Simulation summary

r2SCAN+rVV10 predicts that a short-circuited SrRuO3(001)/wurtzite Al0.67Sc0.33N(0001)/SrRuO3(001) capacitor with RuO2-terminated electrodes (8 cation planes thick, ordered alloy with zigzag chains of the rarer cation, cubic perovskite SrRuO3 strained to fit the film, single domain, at the interface that the polarization points away from) (remark: not checked against measurements; the electrode is strained by up to 6.2%; an electrode reconstructed; an interface reacted) has an areal density of contacts from the film's Sc to the electrode's Sr of 1.2 per nm², a shortest length of contacts from the film's Sc to the electrode's Sr of 3.74 Å and a mean length of contacts from the film's Sc to the electrode's Sr of 3.74 Å.
r2SCAN+rVV10 gives a short-circuited SrIrO3(001)/wurtzite Al0.67Sc0.33N(0001)/SrIrO3(001) capacitor with SrO-terminated electrodes (8 cation planes thick, ordered alloy with zigzag chains of the rarer cation, cubic perovskite SrIrO3 strained to fit the film, single domain, polarity named as it started, at the interface that the polarization points away from) (remark: not checked against measurements; the electrode is strained by up to 5.1%; the film didn't stay uniform, so its phase and any polarization are only the starting ones; an electrode reconstructed; an interface reacted; the film reconstructed here) an areal density of contacts from the film's Sc to the electrode's Sr of 10.9 per nm², a shortest length of contacts from the film's Sc to the electrode's Sr of 3.46 Å and a mean length of contacts from the film's Sc to the electrode's Sr of 3.74 Å.